| Formula | Symmetry | Case | Functional | Result | experimental value |
|---|---|---|---|---|---|
| InAlSeTe | P3m1 | sheet, 3 layers | rev-vdW-DF2 | mean distance to the nearest neighbour 2.668 Å; height between the outermost atoms 22.37 Å; mean spacing of the layers 8.548 Å | - |
| ZrHfS$_4$ | P2/m | point defect Cl$_{\mathrm{S}}$ (next to 1 Hf and 2 Zr), biaxial ε$_∥$ = +2% in (100) (parent hex. {0001}), 1/16 substitution | PET-MAD-S 1.6+D3(BJ) (machine-learned potential) | substitution energy -0.77 eV | - |
| NiPtSi$_2$ | P4mm | point defect Ni$_{\mathrm{Pt}}^{0}$, 32 atoms/cell | DFT (PBE) | density of states within about 0.4 eV of the Fermi level 0.259 states/eV per atom | - |
| InHClF | Pmmm | - | DFT (PBE) | energy of mixing from InHF2 and InHCl2 in the P4/mmm structure 2.889 meV/atom | - |
| Ga$_5$N$_2$PSbAs | Cm | - | SevenNet-l3i5 (machine-learned potential) | volume 18.4 Å³ per atom | - |
| Ge2N2O | Cc | (010) surface, 8.1 Å film | DFT (PBEsol) | computed smallest direct gap 1.828 eV | - |
| GaInAsP | Pmm2 | point defect Vac$_{\mathrm{P}}^{0}$ (next to 4 Ga), pure-element reservoirs, 24-atom supercell | PET-OMat-S (machine-learned potential) | formation energy 2.54 eV | - |
| MoSi$_4$C$_5$ | P3m1 | point defect Vac$_{\mathrm{C}}^{0}$ (site 4 of 5), pure-element reservoirs, 40-atom supercell | MACE-MPA-0 (machine-learned potential) | formation energy 2.42 eV | - |
| AlB$_2$N$_3$ | P3m1 | (11$\bar{2}$0) face, 8.2 Å thin film | revPBE+D3(BJ) | electron affinity 2.87 eV | - |
| AlInNSb | R3m | - | r2SCAN meta-GGA | lattice constant a 3.915 Å; lattice constant c 19.57 Å | - |
| magnesium silicon nitride | P3m1 | (11$\bar{2}$0) face, 10.8 Å thin film | r2SCAN meta-GGA | ionization potential 4.71 eV | - |
| Cd2ZnTe3 | I-4m2 | (100) surface, 9.1 Å film | PBE+D3 | ionization potential 5.25 eV | - |
| ZnCdO$_2$ | Pmc2$_1$ | - | DFT (PBEsol) | volume 13.9 Å³ per atom | - |
| SiO2 | I-4 | (110) surface, 18.8 Å film | HSE06@PBE | computed band gap 5.67 eV | bulk SiO2 (α-quartz, P3121): band gap = 8.9 eV |
| ZnMgO$_2$ | R3m | (11$\bar{2}$0) face, 8.2 Å thin film | DFT (PBE) | ionization potential 5.53 eV | - |
| Cr$_3$B$_4$ | Immm | (100) face, 4.3 Å thin film | MACE-MPA-0 (machine-learned potential) | surface energy 3.50 J/m² | - |